DFT results

Formula	Space group	Functional	Remark	Formation energy [eV/atom]	measured
Au2 Ge1 Mg1 Sr1	Imm2, #44	r2SCAN	-	-0.6	-
Ag2 Ge1 Hg1 S2 Se1 Te1	P1, #1	HSE06	-	-0.3	-
Ac1 Rb2 S2 Te2 Y1	P2/m, #10	r2SCAN	-	-1.9	-
Ga1 Mg6 N1 Tl1	F-43m, #216	optPBE-vdW	-	-0.3	-
SrZrF6	P312	MS0	-	-3.9	-
GeSbTe3	R-3	PBEsol+D3(BJ)	-	-0.1	-
Sc3IrGa2AlGe2	Amm2	r2SCAN+SOC	-	-0.9	-
Hf2 Ni1 Ru3	R-3m, #166	LDA	-	-0.4	-
RuCo4Al5	P4/mmm	PBEsol	-	-0.6	-
Pt1 Se6 Sn2	P-31m, #162	rev-vdW-DF2	-	-0.4	-
Ga1 In3 Se4	Cmcm, #63	SevenNet-0 (machine-learned potential)	-	-0.5	-
Li3 S3 Sb1 Se1	Cm, #8	HSE06	-	-0.9	-
Cu1 Fe1 In1 Ti1	F-43m, #216	AM05	not the ground state	0.0	-
Au6 Cu1 Zn2	P-1, #2	vdW-DF3-opt1	-	-0.1	-
Ca2 Pb1 Se3 Sr1 Te1	Pm, #6	AM05	-	-1.5	-
Hf1 In3 Ti2	P-3m1, #164	r2SCAN+D3(BJ)	-	-0.1	-
Bi1 Br1 Cl5 In1 Rb2	P1, #1	HSE06	-	-1.4	-
Au5 Lu1	F-43m, #216	PBEsol	-	-0.4	-
Al2 O3	R3m, #160	LDA	doubtful: it includes the strain energy of another functional's geometry	-3.3	Al2 O3 (corundum, R-3c): formation enthalpy = -1675.7 kJ/mol, or -3.4735 eV/atom (single crystal, 298.15 K, combustion calorimetry)
Al2 Br4 Cl1 I1	P1, #1	PET-OMat-S+D3(BJ) (machine-learned potential)	-	-1.4	-
Pb2GaNbO6	P4/mmm	BEEF-vdW	-	-1.9	-
Al2 As2 In1 N1	Cm, #8	PET-OMat-S (machine-learned potential)	-	-0.4	-
AlB2-type BaGa2	P6/mmm	HSE06	doubtful: it includes the strain energy of another functional's geometry	-0.5	-
Ba1 Ru1	P6_3/mmc, #194	TM	-	0.6	-
Ru2Ni4AlGe5	I4/mmm	r2SCAN+rVV10	-	-0.2	-
Ba1 O2	Immm, #71	r2SCAN	-	-2.0	Ba1 O2 (I4/mmm): formation enthalpy = -629.7 kJ/mol, or -2.175 eV/atom (298 K)
Ca1 N12 Sr1	F222, #22	r2SCAN	-	-0.2	-
Ca1 In1 N1	P4/nmm, #129	PET-OMAD-S (machine-learned potential)	-	-0.6	-
Al1 Ga4 N5	I-4, #82	r2SCAN	-	-0.8	-
Hf5 Ta2	I4/mmm, #139	r2SCAN	-	0.1	-
NbW2	C2/m	HSE06	-	-0.1	-
MgCdHgZnTe4	Pm	r2SCAN-L	-	-0.5	-